Crystal & Space group & System & Functional & Result \\
\hline
PdPt$_{3}$Si$_{4}$ & Pm & +1.2% (100) biaxial strain & PBEsol & theoretical band gap 0.00 eV \\
GeBiInTe$_{4}$ & I$\bar{4}$m2 & at 2 GPa & PBE & lattice constant a 6.090 Å; lattice constant c 11.85 Å; density 6.855 g/cm³; mean distance to the nearest neighbour 2.918 Å; shortest distance from In to its first shell of neighbours 2.942 Å; longest distance from In to its first shell of neighbours 3.047 Å \\